Simulation summary

Crystal  Space group  Theory  Cell volume per atom [Å³/atom]
monoclinic C3H5AuFN  P2_1/m, No. 11  rVV10  10.6
rhombohedral Cs2SrSe2O8  R-3m, No. 166  HSE06 hybrid DFT  18.3
orthorhombic BaPd2Cd  Pmmn, No. 59  DFT (PBEsol)  24.6
tetragonal ordered Cd0.25Hg0.5Zn0.25Te  I-4, No. 82  SevenNet-l3i5 (machine-learned potential)  34.8